{"compound": "amorphous InGaZnO4 of low density (5.53 g/cm³)", "system": "O atom (bonded to 1 In, 1 Ga and 1 Zn; 2.65 Å from the defect) at an O vacancy (charge 0; the missing O was bonded to 2 In, 1 Ga and 1 Zn; nearest metals Zn at 1.5 Å, Ga at 1.6 Å, In at 2.3 Å, In at 2.6 Å and Zn at 3.8 Å)", "method": "r2SCAN meta-GGA", "remark": "such values missed their lab check; a learned potential made the glass", "¹⁷O C_Q [MHz]": 4.65, "η_Q": 0.32}